[PBEsol on HSE06 geometries] SiO2 on (001) silicon (model 3), Si dangling bond (backed by three Si, a centre of the Pb family) with P in place of the Si (charge 0; 0.8 Å into the Si from the interface; nearest its centre are P at 0.0 Å, Si at 2.2 Å and Si at 2.3 Å) in a stack (remark: atoms' shifts narrowly missed their lab check; one small model of the interface): defect-induced initial-state ΔEB(Si 2p) for one atom at a distance of 2.2 Å from the defect center = 0.25 eV, initial-state ΔBE(Si 2p) due to the defect (avg. of 2 atoms, 2.3 Å from defect center) = 0.33 eV, defect-induced initial-state ΔEB(O 1s) for one atom at a distance of 3.0 Å from the defect center = 0.04 eV, defect-induced initial-state ΔEB(O 1s) for one atom at a distance of 3.3 Å from the defect center = 0.04 eV, defect-induced initial-state ΔEB(Si 2p) for one atom at a distance of 3.6 Å from the defect center = 0.00 eV, defect-induced initial-state ΔEB(O 1s) for one atom at a distance of 3.6 Å from the defect center = -0.04 eV
[scalar-relativistic LDA] isolated system of one neutral phosphorus atom and one neutral antimony atom, lowest state found, E(AB) − E(A) − E(B) (remark: not checked against measurements): pair potential V(r) at r = 1.3 Å = 34.53 eV, pair potential V(r) at r = 1.4 Å = 21.36 eV, pair potential V(r) at r = 1.5 Å = 12.07 eV, pair potential V(r) at r = 1.6 Å = 5.626 eV, pair potential V(r) at r = 1.8 Å = -1.571 eV, pair potential V(r) at r = 2 Å = -4.331 eV